Calculated properties

- Pb0.5Ca0.5HfO3–SrHf0.25Zr0.75O3 heterointerface, (001) orientation, at the in-plane lattice constant of Ba0.5Sr0.5Hf0.25Sn0.75O3: a dielectric-dependent hybrid + SOC (remark: this method failed a lab check: barrier for electrons) electron barrier from the first layer into the second 0.246 eV
- orthorhombic Cu2SnTe3(010) deposited on tetragonal Ba2CaWO6(112): r2SCAN+rVV10 shortest distance across 1.92 Å, interface dipole 0.616 eV
- Si-ended Ti3SiC2(0001) with a CuAu(101) overlayer: r2SCAN+rVV10 work of separation 2.77 J/m², work of adhesion (at most twice the metal's surface energy) 2.77 J/m², contact angle 13.4 degrees, spacing 1.92 Å
- tetragonal SmSF(001) deposited on cubic Na2S(110), coincidence cell 2: r2SCAN+rVV10 work of separation 0.451 J/m², shortest distance across 2.76 Å, interface dipole 1.97 eV
- M'-GdTaO4(010) on top of zircon-type HfSiO4(110): r2SCAN+rVV10 with HSE06 band edges (remark: 4f levels left out) valence offset (film less substrate) 0.566 eV, conduction offset (film less substrate) -1.12 eV
- monoclinic MgMoO4(110) on top of tetragonal CuInSe2(110): r2SCAN+rVV10 with HSE06 band edges valence offset (film less substrate) -3.04 eV, conduction offset (film less substrate) 1.34 eV
- cubic RuSi(100) on top of rhombohedral BaGeF6(01-12): r2SCAN+rVV10 with HSE06 band edges valence offset (film less substrate) 6.20 eV, conduction offset (film less substrate) -1.66 eV
- cubic CoSi2(111) deposited on orthorhombic TlAgTe(001): r2SCAN+rVV10 shortest distance across 2.53 Å, interface dipole 0.923 eV
- WS2/In2Se3-up van der Waals heterostructure: HSE06 with r2SCAN's spin-orbit shift calculated lower sheet's gap 1.50 eV, calculated upper sheet's gap 2.04 eV
- P213 PtAl(100) on Fm-3m Cu(100): r2SCAN+rVV10 work of separation 3.21 J/m², shortest distance across 2.42 Å, contact potential 0.117 eV
- a-ZrO2 with a CaZr metal gate: r2SCAN with HSE06 band edges (remark: a learned potential made the glass; doubtful) hole barrier 4.32 eV
- tetragonal CsAuCl3(112) deposited on cubic InP(110): r2SCAN+rVV10 work of separation 0.873 J/m², shortest distance across 2.07 Å, interface dipole 0.0840 eV
- Al0.375In0.625P–GaP0.0625As0.9375 heterointerface, (001) orientation, at the in-plane lattice constant of GaAs: HSE06 + SOC electron barrier from the first layer into the second -0.251 eV, hole barrier from the first layer into the second -0.580 eV, calculated first layer's gap 2.19 eV, calculated second layer's gap 1.35 eV
- hexagonal BaNiO3(10-10) deposited on trigonal SrMg2Sb2(0001): r2SCAN+rVV10 work of separation 1.02 J/m², shortest distance across 2.02 Å, interface dipole -1.59 eV
- Ga0.8125Al0.1875As–In0.125Al0.125Ga0.75As0.8125Sb0.1875 heterointerface, (001) orientation, at the in-plane lattice constant of GaAs: HSE06 + SOC electron barrier from the first layer into the second -0.0822 eV, hole barrier from the first layer into the second -0.381 eV, calculated first layer's gap 1.53 eV, calculated second layer's gap 1.07 eV
- LaScO3(100) with a Ni(111) overlayer: r2SCAN+rVV10 with HSE06 band edges electron barrier 2.74 eV
- RuAl(110) contact to 1L HfSe2: r2SCAN+rVV10 unrelaxed work of separation 1.11 J/m², spacing 2.45 Å, work function of the contact 4.86 eV, change of vacuum level on adding the sheet 0.00323 eV
- α-GaGeTe(0001) deposited on orthorhombic SrGd2O4(001): r2SCAN+rVV10 work of separation 0.388 J/m², shortest distance across 3.07 Å, interface dipole -0.0185 eV
- β-Ga1.25Al0.75O3–β-Al0.5In0.25Ga1.25O3 heterointerface, (−201) orientation, at the in-plane lattice constant of β-Al0.5In0.25Ga1.25O3: a dielectric-dependent hybrid + SOC (remark: this method failed a lab check: barrier for holes) hole barrier from the first layer into the second -0.248 eV
- Mo0.25W0.75Te2 on MoSe2: r2SCAN+rVV10 binding energy 17.4 meV/Å², spacing 3.69 Å, interface dipole -0.0921 eV
- Hg0.3125Zn0.6875S0.3125Se0.6875–GaAs0.625P0.1875Sb0.1875 heterointerface, (110) orientation, at the in-plane lattice constant of Ge: HSE06 + SOC hole barrier from the first layer into the second -0.825 eV, calculated first layer's gap 1.50 eV, calculated second layer's gap 1.22 eV
- GaS/HfNCl van der Waals heterostructure: HSE06 with r2SCAN's spin-orbit shift calculated lower sheet's gap 3.37 eV, calculated upper sheet's gap 3.30 eV
- cubic LaRu2(111) deposited on hexagonal Zr(0001): r2SCAN+rVV10 work of separation 3.15 J/m², shortest distance across 2.42 Å, contact potential -1.51 eV
- P-3m1 MgO2H2(0001) on F-43m GaAs(111)B: r2SCAN+rVV10 with HSE06 band edges valence offset (film less substrate) -4.49 eV, conduction offset (film less substrate) 0.752 eV